Computed values

When polar orthorhombic (Pca21) Hf0.5Zr0.5O2 with Y on 12.5% of the cation sites, Ti on 6.25% of the cation sites and compensating vacancies on 3.12% of the O sites (stress-free, one quasi-random Hf13Zr13Y4Ti2O62 cell, single domain, axis 1 the long one and 3 along the polarization as counted from fluorite) is calculated with r²SCAN (remark: not checked against measurements), the C44 is 72 GPa, the C55 is 64 GPa and the C66 is 84 GPa.

When a substitutional selenium impurity at the oxygen site (SeO) in baddeleyite-type HfO2 (3-coordinate O site, mean O–Hf bond length 2.08 Å, spin-only moments 0 μB (charge +2) and 1 μB (charge +1)) is calculated with DD-r2SCAN (remark: it has rearranged away from the named sites; a lower electronic state was found; one charge is never the lowest (negative U); such values missed their lab check), the vertical emission energy for recombination of a conduction band electron with the defect in charge state +2 is 1.51 eV and the Franck-Condon photoionization energy for electron release from charge +1 is 5.72 eV.

We ran r²SCAN on an O atom (bonded to 2 In and 1 Ga; 2.85 Å from the defect) at an O vacancy holding one H (charge +1; as H on metal; the missing O was bonded to 2 In and 1 Ga; nearest metals Ga at 1.8 Å, In at 2.3 Å, In at 2.4 Å, Ga at 3.3 Å and In at 3.4 Å) in low-density amorphous InGaZnO4 (5.24 g/cm³) (remark: not checked against measurements; a learned potential made the glass; without the cell's charged background, about 0.2 eV higher per unit of positive charge; with the core hole its sign may differ) and found that its initial-state O 1s core-level binding energy shift relative to the O average in the defect-free film is 0.16 eV and its initial-state chemical shift of the O 1s XPS binding energy from the same atom's defect-free value is 0.57 eV.

When the gas-phase reaction SbH2(SMe) → SbH + MeSH is calculated with CCSD(T)//PBE0-D3(BJ) (remark: not checked against measurements; the products need a change of spin), the enthalpy of activation at 298 K (one step) is 153.2 kJ mol⁻¹.

When a substrate-free (001) film of beta-Ga2O3 (C2/m) made up of 4 cationic layers (bare slab, Miller indices for a 12.2 × 3.0 × 5.8 Å cell) is calculated with one-shot HSE06 on r2SCAN+rVV10 orbitals and geometries (remark: not checked against measurements; it may have no barrier to the lower form; only metastable), the γ_surf (mean of both faces) is 1.7 J m-2 and the energy relative to the bulk β (C2/m) phase is 486.6 meV per cation.

We ran ωB97M-V/C-PCM//B3LYP-D4 on the Ge–O bond-breaking reaction in the etching of GeO2 by aqueous HF2⁻ with NH4⁺, modeled by the Ge(OH)3-OGe(OH)3 cluster (associative reaction path, 1 M etchant as a preformed complex, 3 added explicit waters) (remark: this method missed its lab check; in ωB97M-V/SMD it lies below a neighboring minimum, so is no barrier from that side) and found that its ΔG of TS2 vs. separated reactants (H transfer, 25 °C) is 0.6 kJ mol⁻¹.

When one Sr atom on defect-free freestanding single-layer 1H-MoS2 (relaxed adsorbed position, 81 atoms per periodic cell of the sheet) is calculated with r2SCAN+rVV10 (remark: the spin state depends on the k-mesh), the HOMO energy relative to the vacuum level on the atom's side is -3.09 eV and the E_LUMO vs. vacuum level on the side with the atom is -2.89 eV.

We ran ωB97M-V//ωB97X-D3(BJ) on the gas-phase dissociation ZnCl(NC4H8)⁺ → ZnCl + NC4H8⁺ (rearranged) (ligand: pyrrolidino) (remark: not checked against measurements) and found that its ΔE_diss(0 K) is 0.40 eV.

We ran optB88-vdW//rev-vdW-DF2 on the reaction SiHF* → SiH* + F* on Ni-terminated δ-Ni2Si(100) (axes b < a < c) (remark: the same calculation in rev-vdW-DF2 missed its lab check) and found that its barrier height from the adsorbed reactant to the transition state is 1.32 eV.

When the first transition state in the aqueous oxidation of the In-N bond of In(OH)2(H2O)-NH2 (a cluster model of InN) by H2O2 (3 further explicit waters, etchant at 1 mol/L, multistep oxidation; at this point: In-O forms) is calculated with B3LYP-D4/C-PCM, the r(In–N_leaving) is 2.219 Å, the modulus of the imaginary frequency ωi is 79 1/cm, the r(In–O, forming) is 3.235 Å and the ∠(forming bond, bond to LG) is 65 deg.

When polar orthorhombic (Pca21) Hf0.5Zr0.5O2 with Al on 6.25% of the cation sites and compensating vacancies on 1.56% of the O sites ((111) film at -1% biaxial strain, one quasi-random Hf15Zr15Al2O63 cell, single domain, axis 1 the long one and 3 along the polarization as counted from fluorite) is calculated with GGA-PBEsol (remark: not checked against measurements), the C11 is 348 GPa, the C22 is 388 GPa, the C33 is 387 GPa, the C23 is 133 GPa, the C13 is 113 GPa and the C12 is 140 GPa.

When an In atom (bonded to 5 O; 3.57 Å from the defect) at interstitial H (charge -1; as H on metal; nearest metals Ga at 1.5 Å, Ga at 2.3 Å, Zn at 2.5 Å, Zn at 3.0 Å and Ga at 3.1 Å) in amorphous In-Ga-Zn oxide (In:Ga:Zn = 1:1:4) is calculated with r²SCAN (remark: not checked against measurements; a learned potential made the glass; usually not the lowest form at this charge; without the cell's charged background, about 0.2 eV higher per unit of positive charge; with the core hole its sign may differ), the initial-state In 1s core-level binding energy shift relative to the In average in the defect-free film is -0.27 eV and the initial-state chemical shift of the In 1s XPS binding energy from the same atom's defect-free value is -0.44 eV.

When the elementary step CH2C* → CH2* + C* on NiSi2(111) with Si termination is calculated with optB88-vdW//rev-vdW-DF2 (remark: not checked against measurements), the reaction energy with each species adsorbed separately is 1.37 eV.

We ran rev-vdW-DF2 on protonation of adsorbed acac by NH3* to form Hacac* and NH2* on Mo(110) (Hacac: acetylacetone (enol), acac: acetylacetonate) (remark: the barrier may be too low, as DFT didn't follow the whole path) and found that its breaking N-H bond distance at the TS is 1.49 Å, its O-H separation at the saddle point for the nascent bond is 1.10 Å, its magnitude of the TS imaginary frequency with the slab atoms held fixed is 416 1/cm, its net QTAIM charge on the adsorbate in the transition state is -1.77 e and its zero-point energy correction to the forward activation energy is -0.11 eV.

We ran HSE on Sn on C's site in C in Fd-3m (with the pure elements as reservoirs) (remark: not checked against measurements) and found that its defect formation energy E^f for a mid-gap Fermi level is 13.91 eV, its most stable charge state with the Fermi level at midgap is 0.00 e and its formation energy in the 0 charge state with the Fermi level at the valence band maximum is 13.91 eV.

When a phosphorus-site vacancy (VP) in cubic GaP (charge 0, spin 1/2, about Cs symmetry, nucleus: P with 4 Ga at 2.35 to 2.39 Å, 4.54 Å from the atom with the most spin, mean of 2 alike) is calculated with r2SCAN on HSE06 geometries (remark: this charge is never the stable one; the isotropic part lacks core polarization), the ³¹P Fermi contact hyperfine constant is 64.3 MHz and the dipolar ³¹P hyperfine coupling T (A∥ = A_iso + 2T) is 9.06 MHz.

When a surface Co atom (bonded to 9 Co, and to S of the adsorbate; 0.1 Å above the adsorbate-free surface's top heavy atom; one of 2 alike) beside the adsorbed product of the step EtSH → SEt* + H* (EtSH dissociates at a bond to H) on bare Co(0001) (coverage 1.19 per nm²) is calculated with r2SCAN on r2SCAN+rVV10 geometries (remark: the product may have lower forms), the ground-state q_Bader(Co) is 0.08 e, the Q_Bader of Co (final state, incl. core-hole charge) is -0.03 e, the on-site spin magnetic moment μs of Co (ground state, no core hole) is 1.77 μ_B and the Co local spin moment in the core-ionized state is 0.49 μ_B.

When gaseous Co(allyl) (name: (allyl)cobalt) is calculated with B2GP-PLYP-D3(BJ)//ωB97X-D3(BJ) (remark: not checked against measurements; a ground state's spin is unsure; an electronic state is unsure), the EA_ad is 0.05 eV and the vertical electron detachment energy of the anion is 0.16 eV.

When an O atom (bonded to 2 In and 1 Zn; 1.75 Å from the defect) at interstitial H (charge +1; as a hydroxyl; nearest metals Zn at 2.2 Å, In at 2.5 Å, In at 2.6 Å, In at 2.7 Å and In at 2.9 Å) in amorphous indium gallium zinc oxide with an atomic ratio of In:Ga:Zn = 10:1:1 is calculated with HSE06 on r2SCAN geometries (remark: such values missed their lab check; a learned potential made the glass), the ¹⁷O QCC (C_Q) is 5.10 MHz.

When monoclinic (P21/c) ZrO2 with Y on 6.25% of the cation sites and compensating vacancies on 1.56% of the O sites (clamped to the polar phase's (001) plane at -3% biaxial strain, in its own lowest orientation, one quasi-random Zr30Y2O63 cell) is calculated with DFT-LDA (remark: not checked against measurements; the monoclinic phase is strongly distorted), the orientationally averaged static dielectric constant, clamped cell is 18.3, the static permittivity normal to the film at fixed strain, with its long axis along the film's normal and its twofold axis in the film's plane is 16.2, the tr(ε∞)/3 is 5.21, the smallest principal component of the clamped static dielectric tensor is 16.1, the middle eigenvalue of the static dielectric tensor at fixed strain is 18.6 and the highest principal static relative permittivity at constant strain is 20.0.

When gallium occupying the silicon site at a fault with the (4,1) stacking sequence on the (0001) plane of SiC in P6_3mc, hexagonal (4H polytype, Zhdanov notation read towards the Si face, charge state -1) is calculated with HSE06 on r2SCAN geometries (VASP) (remark: not checked against measurements; uncertain by about 0.005 eV from the potential step across the fault), the segregation energy (on the site nearest the fault plane, negative if bound, from the bulk's hexagonal site, from the side of the polar fault on which the guest's energy is lower) is 0.017 eV and the segregation energy (on the lowest site near the fault, negative if bound, from the bulk's hexagonal site, from the side of the polar fault on which the guest's energy is lower) is -0.067 eV.

We ran r2SCAN with HSE06 band edges + a polaron self-interaction correction on the sodium interstitial (Na(i)) in ordered Hf0.5Zr0.5O2 in P2_1, monoclinic (atomically ordered alloy) (remark: the carriers may be the host's own; a lower state may be missing) and found that its zero-phonon energy for hole capture at a centre of charge 0 is 4.89 eV, its Franck–Condon relaxation energy on hole trapping by the 0 charge state is 1.02 eV, its mean phonon energy of the q → q + 1 hole-capture transition with q = 0 is 62 meV, its Huang–Rhys factor S (lower bound, hole capture, q = 0) is 16.5, its ΔEb (classical, nonradiative hole capture, q = 0) is 3.67 eV and its full width at half maximum of the emission band at 300 K for hole capture at charge 0 is 0.65 eV.

We ran B2GP-PLYP-D3(BJ)//ωB97X-D3(BJ) on the gas-phase dissociative ionization e⁻ + MoMeF2 → MoMeF + F⁺ + 2 e⁻ (remark: not checked against measurements) and found that its thermochemical reaction threshold ΔE(0 K) is 22.81 eV.

We ran GGA-PBEsol on Pt in Fm-3m, cubic (remark: not checked against measurements) and found that its ballistic conductance per cross-sectional area of the bulk crystal for [1-10] transport at 300 K is 2.14 ×10¹⁵ S/m².